First-principles data

When tetragonal Zn4GeSe5 [I4] is calculated with DFT-PBEsol, the electron effective mass is 0.22 m0.
We ran DFT-PBEsol on hexagonal lanthanum scandium oxide (LaScO3) [P-6m2] and found that its electron effective mass is 0.52 m0.
When monoclinic Cs2YSbTe4 [P2/m] is calculated with DFT (r2SCAN) (remark: doubtful), the electron effective mass is 0.27 m0.
We ran DFT (r2SCAN) on tetragonal K2SCl4 [I4/mmm] and found that its electron effective mass is 0.84 m0.
When trigonal indium scandium nitride (In5ScN6) [P31m] is calculated with DFT (r2SCAN), the electron effective mass is 0.15 m0.
We ran r2SCAN+D3(BJ) on AsSe3S2F [P1] (remark: doubtful) and found that its electron effective mass is 0.86 m0.
We ran DFT-PBEsol on monoclinic InScGaAl2N5 [Cm] and found that its electron effective mass is 0.30 m0.
When monoclinic zinc bismuth fluoride (ZnBi2F8) [C2/m] is calculated with DFT (r2SCAN), the electron effective mass is 1.17 m0.